| Crystal | Symmetry | Case | Method | Remark | Result |
|---|---|---|---|---|---|
| an adlayer of atomic O on Si-terminated C54-TiSi2(111) | - | 1.36 nm² cell | rev-vdW-DF2 | the surface itself rearranges; may be far too high, as forms that rebuild the surface were set aside | surface work function at 17.6 adsorbates/nm² 5.03 eV; mean Bader charge per adsorbate at 17.6 per nm² -1.57 e |
| MoP | P-6m2 | free-standing 0.8 nm thick (0001) film, 5 atomic layers, both faces P-terminated | PBEsol on rescaled r2SCAN geometries | this method missed its lab check on elements' work functions | work function Φ 5.52 eV |
| copper (110) surface, bare before adsorption, with 16.7 × 10¹⁴ N atoms/cm² adsorbed | - | 0.72 nm^2 surface supercell | RPBE//r2SCAN+rVV10 | a rebuilt layer, which a real surface needn't reach; r2SCAN+rVV10 missed its lab check on level shifts; the slab may be too thin | Φ 4.97 eV; work function shift with respect to the unmodified surface 0.67 eV |
| NbAs | I4_1md | isolated [110] wire in vacuum, 0.8 nm in diameter,, wire stoichiometry Nb7As7, 14 atoms in the 1D unit cell | RPBE on rescaled r2SCAN geometries | this method missed its lab check on elements' work functions; partly reconstructed from the ideal cut | work function Φ 4.19 eV |
| NH/Mo(321) | - | cell cross-section 1.11 nm^2 | rev-vdW-DF2 | - | surface work function at 12.6 adsorbates/nm² 3.30 eV; mean Bader charge per adsorbate at 12.6 per nm² -0.89 e; surface work function at 14.4 adsorbates/nm² 3.25 eV; mean Bader charge per adsorbate at 14.4 per nm² -0.87 e; surface work function at 16.2 adsorbates/nm² 3.04 eV; mean Bader charge per adsorbate at 16.2 per nm² -0.85 e |
| pseudomorphic Co on clean Ta-terminated θ-TaN(0001) | - | θ = 1 ML | r2SCAN+rVV10 | the slab's magnetism may be an artefact | Φ 3.83 eV; d_min(first layer–Ta_sub) 2.58 angstrom; Bader charge per atom in the first layer -0.36 e; absolute value of the Hirshfeld-projected spin moment per atom, top layer 1.73 μB; d-band center of the top layer relative to the Fermi level -1.54 eV |
| adlayer of EtCp on Ni-terminated δ-Ni2Si(100) (axes b < a < c) | - | cell cross-section 1.57 nm^2 | rev-vdW-DF2 | - | surface work function at 0.6 adsorbates/nm² 4.46 eV; mean Bader charge per adsorbate at 0.6 per nm² -0.21 e; surface work function at 1.3 adsorbates/nm² 4.13 eV; mean Bader charge per adsorbate at 1.3 per nm² -0.26 e; surface work function at 1.9 adsorbates/nm² 3.83 eV; mean Bader charge per adsorbate at 1.9 per nm² -0.30 e |
| TaP | I4_1md | isolated [110] wire in vacuum, 0.77 nm in diameter,, wire stoichiometry Ta7P7, 14 atoms in the 1D unit cell | PBEsol on rescaled r2SCAN geometries | this method missed its lab check on elements' work functions; partly reconstructed from the ideal cut | work function Φ 4.48 eV |
| pseudomorphic Fe on O-terminated TiN(111) (1 ML O at the next N positions) | - | 3 ML coverage | r2SCAN+rVV10 | an idealized termination | Φ 3.99 eV; d_min(first layer–O_sub) 1.94 angstrom; Bader charge per atom in the first layer 0.36 e; absolute value of the Hirshfeld-projected spin moment per atom, top layer 3.17 μB; d-band center of the top layer relative to the Fermi level -1.33 eV |
| an adlayer of C6H6 on W(110) | - | 1.78 nm² cell | rev-vdW-DF2 | at best metastable in rev-vdW-DF2; a forced packing, past saturation | surface work function at 3.4 adsorbates/nm² 3.47 eV; mean Bader charge per adsorbate at 3.4 per nm² -0.96 e |
| silver (100) surface, bare before adsorption, with 12.0 × 10¹⁴ Br atoms/cm² adsorbed | - | 1.33 nm^2 surface supercell | rev-vdW-DF2//r2SCAN+rVV10 | a rebuilt layer, which a real surface needn't reach; r2SCAN+rVV10 missed its lab check on level shifts | Φ 5.63 eV; work function shift with respect to the unmodified surface 1.10 eV |
| atomic Si on the Si-terminated Mo5Si3(110) surface | - | cell cross-section 1.01 nm^2 | rev-vdW-DF2 | - | surface work function at 8.0 adsorbates/nm² 4.93 eV; mean Bader charge per adsorbate at 8.0 per nm² 0.00 e; surface work function at 11.9 adsorbates/nm² 4.49 eV; mean Bader charge per adsorbate at 11.9 per nm² 0.00 e; surface work function at 13.9 adsorbates/nm² 4.40 eV; mean Bader charge per adsorbate at 13.9 per nm² 0.00 e |
| bare TiN(100) | - | inhibitor layer of diethyl disulfide (bound by Et2S2 → 2 C2H5S*), 1.78 nm² cell, 0.6 molecules per nm² | r2SCAN+rVV10 | - | Φ 3.28 eV |
| Al3Sc | Pm-3m | isolated 0.72 nm thick (110) slab, 5-atomic-layer slab with two Al-terminated surfaces | r2SCAN | this method missed its lab check on elements' work functions | work function Φ 4.15 eV |
| pseudomorphic Ta on O-terminated TiN(111) (1 ML O at the next N positions) | - | 2 ML coverage | r2SCAN+rVV10 | an idealized termination | Φ 4.88 eV; d_min(first layer–O_sub) 2.26 angstrom; Bader charge per atom in the first layer 0.68 e; absolute value of the Hirshfeld-projected spin moment per atom, top layer 0.00 μB; d-band center of the top layer relative to the Fermi level 1.14 eV |
| Pb adatom on a free-standing 1H-TaS2 monolayer with a V_S2 column vacancy (top and bottom S of the same column missing) | - | adsorption minimum, periodically repeated 46-atom sheet | rev-vdW-DF2 | - | electron work function at the surface on the atom's side 5.57 eV |
| an adlayer of CH3 on Hf/N-terminated HfN(100) | - | 1.03 nm² cell | rev-vdW-DF2 | - | surface work function at 5.8 adsorbates/nm² 4.72 eV; mean Bader charge per adsorbate at 5.8 per nm² -0.56 e; surface work function at 7.8 adsorbates/nm² 4.98 eV; mean Bader charge per adsorbate at 7.8 per nm² -0.54 e; surface work function at 8.8 adsorbates/nm² 4.87 eV; mean Bader charge per adsorbate at 8.8 per nm² -0.54 e |
| overlayer of CH3 on Al-terminated Al3Ta(110) | - | cell cross-section 1.4 nm^2 | rev-vdW-DF2 | - | surface work function at 5.7 adsorbates/nm² 4.71 eV; mean Bader charge per adsorbate at 5.7 per nm² -0.71 e; surface work function at 7.2 adsorbates/nm² 4.80 eV; mean Bader charge per adsorbate at 7.2 per nm² -0.69 e; surface work function at 8.6 adsorbates/nm² 4.65 eV; mean Bader charge per adsorbate at 8.6 per nm² -0.69 e |
| WSi2 | I4/mmm | free-standing 0.39 nm thick (001) film, 3 atomic layers, both faces Si-terminated and cut 1.29 Å above the next W layer | RPBE on rescaled r2SCAN geometries | this method missed its lab check on elements' work functions | work function Φ 4.48 eV |
| pseudomorphic Os/Al(100) | - | 2 ML coverage | r2SCAN+rVV10 | - | Φ 5.32 eV; d_min(first layer–Al_sub) 2.67 angstrom; absolute value of the Hirshfeld-projected spin moment per atom, top layer 0.75 μB; d-band center of the top layer relative to the Fermi level -1.55 eV |
| Rh | Fm-3m | isolated 1.76 nm thick (111) slab, 8 monolayers | r2SCAN | this method missed its lab check on elements' work functions; the relaxation wasn't fully converged; magnetic here, unlike the bulk, perhaps spuriously | work function Φ 5.14 eV |
| overlayer of P atoms on β-Mo2N(001) (mixed Mo/N termination) | - | cell cross-section 1.08 nm^2 | rev-vdW-DF2 | - | surface work function at 18.5 adsorbates/nm² 4.76 eV; mean Bader charge per adsorbate at 18.5 per nm² -0.19 e |
| aluminum (110) surface, bare before adsorption, with 1.1 × 10¹⁴ Cl atoms/cm² adsorbed | - | 0.90 nm^2 surface supercell | r2SCAN+rVV10 | this method missed its lab check on level shifts | Φ 4.69 eV; work function shift with respect to the unmodified surface 0.51 eV |
| pseudomorphic silver on a single layer of WS2 | - | 2 ML coverage | r2SCAN+rVV10 | - | Φ 4.60 eV; d_min(first layer–S_sub) 2.63 angstrom; Bader charge per atom in the first layer 0.08 e; absolute value of the Hirshfeld-projected spin moment per atom, top layer 0.00 μB; d-band center of the top layer relative to the Fermi level -4.16 eV |
| CuAl2 | I4/mcm | free-standing 1.35 nm diameter [001] nanowire, 48 atoms per repeat, as Al32Cu16 | r2SCAN | this method missed its lab check on elements' work functions; partly reconstructed from the ideal cut | work function Φ 4.27 eV |
| pseudomorphic Mg on O-terminated TiN(111) (1 ML O at the next N positions) | - | 3 ML coverage | r2SCAN+rVV10 | an idealized termination | Φ 3.86 eV; d_min(first layer–O_sub) 2.14 angstrom; absolute value of the Hirshfeld-projected spin moment per atom, top layer 0.00 μB |
| RhAl | Pm-3m | isolated [100] wire in vacuum, 0.95 nm in diameter,, wire stoichiometry Al8Rh8, 16 atoms in the 1D unit cell | PBEsol on rescaled r2SCAN geometries | this method missed its lab check on elements' work functions | work function Φ 4.42 eV |
| C6H6 adlayer/TiSi(210) (Si-terminated, b < c < a) | - | cell cross-section 0.97 nm^2 | rev-vdW-DF2 | - | surface work function at 4.1 adsorbates/nm² 3.52 eV; mean Bader charge per adsorbate at 4.1 per nm² -0.05 e |
| PtAl | P2_13 | isolated [100] wire in vacuum, 0.95 nm in diameter,, wire stoichiometry Al12Pt12, 24 atoms in the 1D unit cell | RPBE on rescaled r2SCAN geometries | this method missed its lab check on elements' work functions | work function Φ 4.55 eV |
| Pt | Fm-3m | free-standing 0.44 nm diameter [111] nanowire, 7 atoms per repeat | r2SCAN on rescaled PBEsol geometries | this method missed its lab check on elements' work functions | work function Φ 5.00 eV |
| pseudomorphic Ni/Cu(100) | - | 2 ML coverage | r2SCAN+rVV10 | - | Φ 5.03 eV; d_min(first layer–Cu_sub) 2.50 angstrom; Bader charge per atom in the first layer -0.01 e; absolute value of the Hirshfeld-projected spin moment per atom, top layer 0.82 μB; d-band center of the top layer relative to the Fermi level -1.70 eV |
| RuAl | Pm-3m | isolated [100] wire in vacuum, 1.17 nm in diameter,, wire stoichiometry Al12Ru12, 24 atoms in the 1D unit cell | PBEsol on rescaled r2SCAN geometries | this method missed its lab check on elements' work functions | work function Φ 4.51 eV |